AlN(0001) surface with 3/4 of the topmost Al atoms terminated by NH2 and the remaining 1/4 by NH3, surface N atom (bonded to 3 H; 2.8 Å above the adsorbate-free surface's top heavy atom) beside reacted HF (split into F (on Al) and H (on N)), coverage 1.00 × 10¹⁴ cm⁻² | r2SCAN ΔSCF on r2SCAN+rVV10 geometries (remark: its lab check passed, but had no case like this; the slab has an unscreened polarization field; the slab's own field lowers the top's lines by roughly 0.55 eV against the substrate's; other products may be lower) | core-level N 1s binding energy (from the vacuum level of the adsorbate-free surface, calibrated to one measured line) 403.77 eV | core-level N 1s binding-energy shift (relative to the substrate's own line) 3.07 eV | initial-state part of the N 1s shift (relative to the substrate's own line) 0.80 eV
bare TiN(100), N atom (bonded to 2 C, and to Ti of the surface) of intact adsorbed pyridine, coverage 0.86 per nm² | r2SCAN ΔSCF on r2SCAN+rVV10 geometries (remark: its lab check passed, but had no case like this) | core-level N 1s binding energy (from the Fermi level, calibrated to one measured line) 397.90 eV | core-level N 1s binding-energy shift (relative to the substrate's own line) 0.69 eV | initial-state part of the N 1s shift (relative to the substrate's own line) -0.15 eV | final-state (screening) part of the N 1s shift (relative to the substrate's own line) 0.84 eV
bare GaN(10-10), surface N atom (bonded to 3 Ga, and to Mo of the adsorbate; 0.1 Å above the adsorbate-free surface's top heavy atom) beside reacted MoO2Cl2 (split into ClMoO2 (on Ga and N) and Cl (on Ga)), coverage 1.01 per nm² | r2SCAN ΔSCF on r2SCAN+rVV10 geometries (remark: its lab check passed, but had no case like this; other products may be lower) | core-level N 1s binding energy (from the vacuum level of the adsorbate-free surface, calibrated to one measured line) 402.46 eV | core-level N 1s binding-energy shift (relative to the substrate's own line) 0.67 eV | initial-state part of the N 1s shift (relative to the substrate's own line) 0.69 eV | final-state (screening) part of the N 1s shift (relative to the substrate's own line) -0.02 eV
Si(100)-(2×1) with two Cl atoms per dimer, one at each end, N atom (in C8H24N4Zr; bonded to 2 C and Zr, and to Si of the surface) of reacted Zr(NMe2)4 (split into C6H18ClN3Zr (with Cl from the slab, with no bond to the surface) and C2H6N (on Si)), coverage 0.85 × 10¹⁴ cm⁻² | PBEsol ΔSCF on r2SCAN+rVV10 geometries (remark: its lab check passed, but had no case like this; other products may be lower) | core-level N 1s binding energy (from the vacuum level of the adsorbate-free surface, calibrated to one measured line) 404.07 eV
(0001)-oriented β-Si3N4 with surface concentrations of 6.0 × 10¹⁴ NH2/cm² and 6.0 × 10¹⁴ NH/cm², surface N atom (bonded to 2 H and Si, and to Al of the adsorbate; donating an H bond to N; level with the adsorbate-free surface's top heavy atom; one of 2 alike) beside the adsorbed product of the step N-H* + AlCl3 → N-AlCl2* + HCl, coverage 0.67 × 10¹⁴ cm⁻² | PBEsol ΔSCF on r2SCAN+rVV10 geometries (remark: its lab check passed, but had no case like this; the product may have lower forms) | core-level N 1s binding energy (from the vacuum level of the adsorbate-free surface, calibrated to one measured line) 402.88 eV | core-level N 1s binding-energy shift (relative to the substrate's own line) 2.33 eV
amorphous SiO2 surface with OH at an areal density of 4.1 nm⁻², N atom (in a molecule with no bond to the surface; bonded to 2 C and Si; accepting an H bond from O) of intact adsorbed trimethyl(pyrrolidino)silane, coverage 0.69 × 10¹⁴ cm⁻² | HSE06 ΔSCF on r2SCAN+rVV10 geometries (remark: its lab check passed, but had no case like this; one small patch, and a learned potential made the glass; the surface is metastable, as it has a lower form; at best metastable, as a reacted form is lower) | core-level N 1s binding energy (from the vacuum level of the adsorbate-free surface, calibrated to one measured line) 404.30 eV
(001)-oriented monoclinic HfO2 between two (111)-oriented TiN electrodes, N atom (bonded to 6 Ti at 2.10 to 2.18 Å; 3.6 Å into the electrode from the electrode's outer plane) in a stack | PBEsol ΔSCF on r2SCAN geometries (remark: atoms' shifts narrowly missed their lab check; one small model of the interface) | core-level N 1s binding energy (from the Fermi level, calibrated to one measured line) 397.33 eV | core-level N 1s binding-energy shift (relative to the mean line inside the electrode) 0.00 eV | initial-state part of the N 1s shift (relative to the mean line inside the electrode) 0.00 eV | final-state (screening) part of the N 1s shift (relative to the mean line inside the electrode) 0.00 eV
bare, unpassivated amorphous InGaZnO4, N atom (bonded to 2 C and Hf, and to In of the surface) of intact adsorbed Hf(NMe2)4, coverage 0.86 × 10¹⁴ cm⁻² | HSE06 ΔSCF on r2SCAN+rVV10 geometries (remark: its lab check passed, but had no case like this; one small patch, and a learned potential made the glass; partly dissociated, with a bond stretched by over 18%) | core-level N 1s binding energy (from the vacuum level of the adsorbate-free surface, calibrated to one measured line) 404.00 eV
gaseous 1-dimethylamino-2-propanol (Hdmap), N atom (bonded to 3 C), free molecule | PBEsol ΔSCF on r2SCAN+rVV10 geometries | core-level N 1s binding energy (from the vacuum level, calibrated to one measured line) 405.12 eV | core-level N 1s binding-energy shift (relative to N bonded to 3 H in gaseous NH3) -0.40 eV
Si0.5Ge0.5(100) with Si–OH and Ge–H on every dimer, alternating sides along the dimer row, N atom (in C6H18HfN3; bonded to 2 C and Hf; one of 3 alike) of the adsorbed product of the step O-H* + Hf(NMe2)4 → O-Hf(NMe2)3* + HNMe2, coverage 0.82 × 10¹⁴ cm⁻² | PBEsol ΔSCF on r2SCAN+rVV10 geometries (remark: its lab check passed, but had no case like this; one random arrangement of the alloy; the product may have lower forms) | core-level N 1s binding energy (from the vacuum level of the adsorbate-free surface, calibrated to one measured line) 402.57 eV
clean (110) surface of tungsten, N atom (in C8H22MoN4; bonded to 2 C and Mo) of reacted Mo(NMe2)4 (split into C8H22MoN4 (on W) and 2 × H (on W)), coverage 0.88 × 10¹⁴ cm⁻² | PBEsol ΔSCF on r2SCAN+rVV10 geometries (remark: its lab check passed, but had no case like this; other products may be lower; a charge-transfer final state, so the main line may lie higher) | core-level N 1s binding energy (from the Fermi level, calibrated to one measured line) 397.47 eV
pristine CoSi2(111) terminated by a complete Si–Co–Si triple layer, N atom (bonded to 2 C and Ta; N-C 1.46 Å, N-Ta 2.04 Å; one of 3 alike) of intact adsorbed Ta(NMe2)5, coverage 0.91 × 10¹⁴ cm⁻² | r2SCAN ΔSCF on r2SCAN+rVV10 geometries (remark: its lab check passed, but had no case like this; at best metastable, as a reacted form is lower; the hole is probably overscreened in this small cell) | core-level N 1s binding energy (from the Fermi level, calibrated to one measured line) 398.15 eV
Al2O3(0001) (α phase, clean surface), N atom (bonded to H, C and Si, and to Al of the surface; one of 2 alike) of intact adsorbed SiH2(NHtBu)2, coverage 0.73 × 10¹⁴ cm⁻² | HSE06 ΔSCF on r2SCAN+rVV10 geometries (remark: its lab check passed, but had no case like this; partly dissociated, with a bond stretched by over 18%; a bond of the surface opens) | core-level N 1s binding energy (from the vacuum level of the adsorbate-free surface, calibrated to one measured line) 403.48 eV
HfO2/nitrided SiO2 on Si(001), N atom (bonded to 1 Si at 1.70 Å and 2 Hf at 2.04 to 2.05 Å; 0.2 Å into the amorphous SiO2 from the SiO2/HfO2 interface nearest the channel's lower face) in a stack | r2SCAN ΔSCF on HSE06 geometries (remark: atoms' shifts narrowly missed their lab check; one small model of the interface) | core-level N 1s binding energy (from the valence band maximum of Si, calibrated to one measured line) 396.09 eV
clean (101) face of TiO2 in the anatase structure, N atom (in C6H18HfN3; bonded to 2 C and Hf, and to Ti of the surface; one of 2 alike) of the adsorbed product of the step Hf(NMe2)4 → Hf(NMe2)3* + NMe2*, coverage 0.86 × 10¹⁴ cm⁻² | PBEsol ΔSCF on r2SCAN+rVV10 geometries (remark: its lab check passed, but had no case like this; the product may have lower forms) | core-level N 1s binding energy (from the vacuum level of the adsorbate-free surface, calibrated to one measured line) 403.62 eV
bare Mo(110), N atom (in C6H14N; bonded to 2 C, and to 2 Mo of the surface) of the adsorbed product of the step SiH3(NiPr2) → SiH3* + NiPr2*, coverage 0.89 per nm² | RPBE ΔSCF on r2SCAN+rVV10 geometries (remark: its lab check passed, but had no case like this; the product may have lower forms) | core-level N 1s binding energy (from the Fermi level, calibrated to one measured line) 398.19 eV
TiN(111)/o-Hf0.5Zr0.5O2/TiN(111) capacitor with 5.6 excess O atoms/nm², N atom (bonded to 5 Ti at 2.00 to 2.15 Å; 2.1 Å from the defect's centre; 1.1 Å into the electrode from the electrode's outer plane that the polarization points towards) (the higher in binding energy of 2 such) at a Ti vacancy (in the electrode's outer plane that the polarization points towards) in a stack | PBEsol ΔSCF on r2SCAN geometries (remark: atoms' shifts narrowly missed their lab check; one small model of the interface; the oxide has a head-to-head domain wall) | core-level N 1s binding energy (from the Fermi level, calibrated to one measured line) 397.17 eV | core-level N 1s binding-energy shift (relative to the mean line inside the electrode without the defect) -0.06 eV | initial-state part of the N 1s shift (relative to the mean line inside the electrode without the defect) -0.13 eV | final-state (screening) part of the N 1s shift (relative to the mean line inside the electrode without the defect) 0.07 eV
Si3N4 with an overlayer of SiO2 (model 2), mean line of the regular N atoms inside the amorphous Si3N4 in a stack | r2SCAN ΔSCF on HSE06 geometries (remark: one small model of the interface) | core-level N 1s binding energy (from the valence band maximum of amorphous Si3N4, calibrated to one measured line) 396.57 eV
clean m-HfO2(001), N atom (bonded to 2 H and C, and to Hf of the surface; donating an H bond to O) of intact adsorbed aniline, coverage 0.95 × 10¹⁴ cm⁻² | PBEsol ΔSCF on r2SCAN+rVV10 geometries (remark: its lab check passed, but had no case like this; the surface is metastable, as it has a lower form) | core-level N 1s binding energy (from the vacuum level of the adsorbate-free surface, calibrated to one measured line) 405.73 eV
Al2O3-covered Al0.25Ga0.75N(0001), mean line of the regular N atoms inside the Al0.25Ga0.75N in a stack | r2SCAN ΔSCF on HSE06 geometries (remark: one small model of the interface; the glass has partly ordered) | core-level N 1s binding energy (from the valence band maximum of Al0.25Ga0.75N, calibrated to one measured line) 395.47 eV
clean (111) surface of iridium, N atom (in C3H9AlN; bonded to 3 C and Al) of reacted AlH3(NMe3) (split into C3H9AlN (on Ir) and 3 × H (on Ir)), coverage 0.98 × 10¹⁴ cm⁻² | r2SCAN ΔSCF on r2SCAN+rVV10 geometries (remark: its lab check passed, but had no case like this; other products may be lower; the hole is probably overscreened in this small cell) | core-level N 1s binding energy (from the Fermi level, calibrated to one measured line) 402.40 eV
bare Cu(111), N atom (bonded to 2 H, and to 2 Cu of the surface) of intact adsorbed NH2, coverage 1.14 per nm² | RPBE ΔSCF on r2SCAN+rVV10 geometries | core-level N 1s binding energy (from the Fermi level, calibrated to one measured line) 397.58 eV
clean (110) surface of NiAl, N atom (in N2; bonded to N, and to Ni of the surface) of reacted N2O (split into N2 (on Ni) and O (on Al and Ni)), coverage 1.08 × 10¹⁴ cm⁻² | RPBE ΔSCF on r2SCAN+rVV10 geometries (remark: its lab check passed, but had no case like this; other products may be lower) | core-level N 1s binding energy (from the Fermi level, calibrated to one measured line) 400.45 eV
bare InP(110), N atom (in C2H6N; bonded to 2 C, and to In of the surface) of the adsorbed product of the step SiMe3(NMe2) → SiMe3* + NMe2*, coverage 0.68 per nm² | HSE06 ΔSCF on r2SCAN+rVV10 geometries (remark: its lab check passed, but had no case like this; the product may have lower forms) | core-level N 1s binding energy (from the vacuum level of the adsorbate-free surface, calibrated to one measured line) 401.65 eV
hydroxylated m-ZrO2(-111) slab with 4.5 bridge-bonded OH per nm² of surface, N atom (in C7H12HfNO; bonded to 2 C and Hf, and to Zr of the surface) of the adsorbed product of the step O-Hf(C5H5)(NMe2)2* + H2O → O-Hf(C5H5)(NMe2)(OH)* + HNMe2 (earlier: HfCp(NMe2)3 binds at O-H and loses NMe2 as HNMe2), coverage 0.75 × 10¹⁴ cm⁻² | r2SCAN ΔSCF on r2SCAN+rVV10 geometries (remark: its lab check passed, but had no case like this; the product may have lower forms) | core-level N 1s binding energy (from the vacuum level of the adsorbate-free surface, calibrated to one measured line) 402.89 eV
clean (111) surface of aluminum, N atom (in C2H6N; bonded to 2 C, and to 2 Al of the surface) of the adsorbed product of the step SiMe3* → SiMe2* + Me* (earlier: SiMe3(NMe2) dissociates at its bond to NMe2), coverage 0.91 × 10¹⁴ cm⁻² | RPBE ΔSCF on r2SCAN+rVV10 geometries (remark: its lab check passed, but had no case like this; the product may have lower forms) | core-level N 1s binding energy (from the Fermi level, calibrated to one measured line) 398.85 eV
clean (0001) surface of ruthenium, N atom (bonded to 2 C, and to Ru of the surface) of intact adsorbed 1,2,4-triazole, coverage 0.99 × 10¹⁴ cm⁻² | r2SCAN ΔSCF on r2SCAN+rVV10 geometries (remark: its lab check passed, but had no case like this) | core-level N 1s binding energy (from the Fermi level, calibrated to one measured line) 398.40 eV
uncovered, distorted (100) face of TaN in its cubic phase, N atom (bonded to N and O, and to Ta of the surface) of intact adsorbed N2O, coverage 0.65 × 10¹⁴ cm⁻² | PBEsol ΔSCF on r2SCAN+rVV10 geometries (remark: its lab check passed, but had no case like this; the thin slab distorts; the surface is metastable, as it has a lower form; the slab is probably too thin, so it may be 0.4 eV off; at best metastable, as a reacted form is lower) | core-level N 1s binding energy (from the Fermi level, calibrated to one measured line) 399.64 eV | core-level N 1s binding-energy shift (relative to the substrate's own line) 1.00 eV
monoclinic HfO2(010) between W(110) electrodes with 5.6 more O per nm², added N atom (bonded to 2 W at 1.97 to 2.14 Å and 2 Hf at 2.08 to 2.26 Å; 1.7 Å into the monoclinic HfO2(010) from the electrode's outer plane) at interstitial N (1.7 Å into the monoclinic HfO2(010) from the electrode's outer plane) in a stack | r2SCAN ΔSCF (remark: atoms' shifts narrowly missed their lab check; one small model of the interface; atoms move off their sites; the oxide's binding energies are probably too high) | core-level N 1s binding energy (from the Fermi level, calibrated to one measured line) 396.19 eV
non-crystalline Al2O3 confined between the (001) faces of two TaN electrodes, N atom (bonded to 5 Ta at 2.07 to 2.26 Å; in the electrode's outer plane) in a stack | LAK ΔSCF on r2SCAN geometries (remark: atoms' shifts narrowly missed their lab check; one small model of the interface; the stack has a lower, rebuilt form) | core-level N 1s binding energy (from the Fermi level, calibrated to one measured line) 398.01 eV | core-level N 1s binding-energy shift (relative to the mean line inside the electrode) 0.06 eV
clean (110) surface of RuAl, N atom (in C5H16NSi2; bonded to H and 2 Si, and to Ru of the surface) of reacted SiMe3(NHSiMe3) (split into C5H16NSi2 (on Ru) and CH3 (on Ru)), coverage 1.00 × 10¹⁴ cm⁻² | r2SCAN ΔSCF on r2SCAN+rVV10 geometries (remark: its lab check passed, but had no case like this; other products may be lower) | core-level N 1s binding energy (from the Fermi level, calibrated to one measured line) 397.96 eV